DFT results

Calculations on CH3OH* → CH3O* + H* on Ru(0001) already carrying 5.9 × 10¹⁴ C2H5/cm² (supercell area of 1.02 nm²) with rev-vdW-DF2 (remark: this method missed its lab check on clean surfaces' barriers; it binds differently on the clean surface) yield a transition-state destabilization relative to the clean surface, both energies referenced to the gas (positive = less stable) of 0.54 eV.